BiSb3Se2Te4 (Pm); PET-OMat-S+D3(BJ) (machine-learned potential); min. optical phonon freq. at Γ (imag. as negative): 35.75 1/cm
KY2AgO4 (C2/m); DFT-PBEsol; min. optical phonon freq. at Γ (imag. as negative): -32.40 1/cm
ZrSnS4 (P2/m); PBE+D3(BJ); min. optical phonon freq. at Γ (imag. as negative): 39.85 1/cm
Mg3Zn2O5 (C2/m); SevenNet-0 (machine-learned potential); min. optical phonon freq. at Γ (imag. as negative): 132.3 1/cm
MnHgTe2 (R3m); PET-OMat-S (machine-learned potential) (remark: not the ground state); min. optical phonon freq. at Γ (imag. as negative): 27.42 1/cm
NiCuAl (I4mm, No. 107); DFT-PBE; min. optical phonon freq. at Γ (imag. as negative): 193.1 1/cm
SnSi₂Ge₃ (Imm2, No. 44); DFT-PBEsol; min. optical phonon freq. at Γ (imag. as negative): 61.49 1/cm
LaLuO₃ (P3m1, No. 156); MACE-MPA-0+D3(BJ) (machine-learned potential); min. optical phonon freq. at Γ (imag. as negative): 85.65 1/cm
HfZrN (Pmn2₁, No. 31); PET-OMAD-S (machine-learned potential); min. optical phonon freq. at Γ (imag. as negative): 108.6 1/cm
Cd5SSe2Te2 (R3m); DFT-PBE; min. optical phonon freq. at Γ (imag. as negative): 22.23 1/cm
IrCu₂Al₃ (Cmmm, No. 65); DFT-PBEsol; min. optical phonon freq. at Γ (imag. as negative): 44.34 1/cm
TiWGe2Si2 (C2); MACE-MPA-0 (machine-learned potential); min. optical phonon freq. at Γ (imag. as negative): 107.5 1/cm
Sc3In2N5 (C2/m); PET-OMat-S (machine-learned potential); min. optical phonon freq. at Γ (imag. as negative): 110.2 1/cm
CuSn₄AuBi₄ (C2, No. 5); DFT-PBE; min. optical phonon freq. at Γ (imag. as negative): 25.00 1/cm
NbAsP (C2/m, No. 12); PET-OMAD-S (machine-learned potential); min. optical phonon freq. at Γ (imag. as negative): 137.8 1/cm
ordered SnS₀.₇₅Se₁.₂₅ (Pm, No. 6); PET-OMAD-S+D3(BJ) (machine-learned potential); min. optical phonon freq. at Γ (imag. as negative): 43.70 1/cm
Sr₂AgAuBi₂ (P6̄m2, No. 187); PET-OMAD-S (machine-learned potential); min. optical phonon freq. at Γ (imag. as negative): -25.31 1/cm
ordered Zr₀.₅Ti₀.₅Se₀.₅S₂.₅ (Pm, No. 6); PET-OMAD-S+D3(BJ) (machine-learned potential); min. optical phonon freq. at Γ (imag. as negative): 74.44 1/cm
In₆PSb₅ (P3̄m1, No. 164); DFT-PBE; min. optical phonon freq. at Γ (imag. as negative): 29.63 1/cm
Al₅GaN₆ (P31m, No. 157); SevenNet-l3i5+D3(BJ) (machine-learned potential); min. optical phonon freq. at Γ (imag. as negative): 200.9 1/cm
FeCoB₂ (Pmn2₁, No. 31); PET-OMat-S (machine-learned potential); min. optical phonon freq. at Γ (imag. as negative): 188.7 1/cm
Cd5S4Te (R3m); DFT-PBEsol; min. optical phonon freq. at Γ (imag. as negative): 21.65 1/cm
IrCoGeSi (P2₁, No. 4); DFT-PBEsol; min. optical phonon freq. at Γ (imag. as negative): 84.08 1/cm
CuCrTe₂ (P4̄m2, No. 115); rev-vdW-DF2; min. optical phonon freq. at Γ (imag. as negative): 71.45 1/cm
Ni₂Cu₃ (C2/m, No. 12); EAM (force field); min. optical phonon freq. at Γ (imag. as negative): 157.7 1/cm
LiSbTe₂ (P3̄m1, No. 164); DFT-PBE; min. optical phonon freq. at Γ (imag. as negative): 69.00 1/cm
Ti₂N₂O (Cmc2₁, No. 36); SevenNet-0 (machine-learned potential); min. optical phonon freq. at Γ (imag. as negative): 121.7 1/cm
TiNbSi₂ (Cmmm, No. 65); PET-OMAD-S (machine-learned potential); min. optical phonon freq. at Γ (imag. as negative): 17.84 1/cm
ordered BiSbSe₀.₅Te₂.₅ (Cm, No. 8); DFT-PBEsol; min. optical phonon freq. at Γ (imag. as negative): 35.13 1/cm
Al₂CS (R3m, No. 160); PET-OMAD-S (machine-learned potential); min. optical phonon freq. at Γ (imag. as negative): 147.1 1/cm
ordered LiTa₀.₅Nb₀.₅O₃ (Amm2, No. 38); MACE-MPA-0 (machine-learned potential); min. optical phonon freq. at Γ (imag. as negative): 60.48 1/cm
ordered InP₀.₈As₀.₂ (I4̄m2, No. 119); DFT-PBE; min. optical phonon freq. at Γ (imag. as negative): 43.58 1/cm